DFT results

| crystal | symmetry | system | theory | remark | result |
|---|---|---|---|---|---|
| scission of surface-bound Al(CH₃)₂Cl into surface-bound Al(CH₃)Cl and CH₃ on Rh(111) | - | - | optB88-vdW//rev-vdW-DF2 | the same calculation in rev-vdW-DF2 missed its lab check; it probably has a faster way to split | forward activation barrier from the adsorbed reactant 0.03 eV; transition-state level on the energy profile, with the gas-phase reactant as zero -1.88 eV |
| Si(111), with one H on each top Si atom | - | etch step (*Si)SiF3 + HF(g) + H2O(g) → *SiH + H2O(g) + SiF4(g) (HF breaking the last Si-Si back bond, with H2O as the proton's relay), 1.15 nm² cell | HSE06-D3(BJ)//r²SCAN+rVV10 with a CCSD(T) cluster correction | r2SCAN+rVV10 missed its lab check on barriers; a lower path may exist | activation energy from the adsorbed state 1.79 eV; transition state energy E_TS referenced to the free reactants 1.13 eV; backward barrier from the surface-bound products 2.67 eV |
| amorphous In-Ga-O with In:Ga = 1:5 | - | Ga atom (bonded to 5 O; 3.20 Å from the defect) at interstitial H (charge -1; as a hydroxyl; nearest metals Ga at 2.3 Å, Ga at 2.4 Å, In at 2.6 Å, Ga at 2.8 Å and Ga at 3.0 Å) | LAK on r²SCAN geometries | such values missed their lab check; a learned potential made the glass; metals trap two of the electrons, and in HSE06 such forms are almost never as stable as charge +1 | ⁷¹Ga quadrupole coupling constant (C_Q) -16.1 MHz |
| titanium(III) nitride | Fm3̄m, #225 | uniaxial tension along [111] superimposed on a constant hydrostatic tensile stress of 2 GPa, other stress components relaxed, stress and strain relative to the hydrostatic state | r2SCAN meta-GGA | past the first instability in r2SCAN | transverse strain ε_[11̄0] under an applied tensile strain of 30% -3.5 %; transverse strain ε_[11̄0] under an applied tensile strain of 32.5% -3.5 %; transverse strain ε_[11̄0] under an applied tensile strain of 35% -3.5 %; transverse strain ε_[11̄0] under an applied tensile strain of 37.5% -3.5 %; transverse strain ε_[11̄0] under an applied tensile strain of 40% -3.6 %; transverse strain ε_[11̄0] under an applied tensile strain of 42.5% -3.6 % |
| N on O's site in amorphous In-Ga-Zn oxide (In:Ga:Zn = 4:2:3) | - | - | DD-PBE0 | a learned potential made the glass; not checked against measurements, and a related check on crystals missed; a single hole may be bound too weakly | transition energy E(+1/0), standard deviation over sites 0.22 eV; transition energy E(0/-1), standard deviation over sites 0.39 eV; site-to-site spread (1σ) in the (+1/0) defect level position above E_v 0.22 eV; site-to-site spread (1σ) in the (0/-1) defect level position above E_v 0.40 eV |
| the reaction cyclo[CH2CH2CH2CH2CH2CH2]* → cyclo[CH2CH2CH2CH2CH2CH]* + H* on Mo(110) | - | - | harmonic transition-state theory on RPBE//rev-vdW-DF2 | - | log10 of the backward rate constant in site⁻¹ s⁻¹ at 300 °C and unit coverages 3.9; log10 of the reactive sticking coefficient at 300 °C -13.1 |
| gaseous Ga(OSiH3) | - | name: (siloxo)gallium | binary-encounter-Bethe (BEB) theory on Hartree-Fock orbitals with an ωB97M-V threshold | not checked against measurements | Maxwellian electron-impact ionization rate coefficient at T_e = 2 eV 2e-16 m³/s; Maxwellian electron-impact ionization rate coefficient at T_e = 3 eV 1.7e-15 m³/s; Maxwellian electron-impact ionization rate coefficient at T_e = 5 eV 1.1e-14 m³/s; Maxwellian electron-impact ionization rate coefficient at T_e = 10 eV 5.9e-14 m³/s |
| the gas-phase ion-pair formation e⁻ + AlH2Et → AlHEt⁺ + H⁻ + e⁻ | - | - | PBE0-D3(BJ)//ωB97X-D3(BJ) | not checked against measurements | thermodynamic threshold (T = 0 K) 9.38 eV |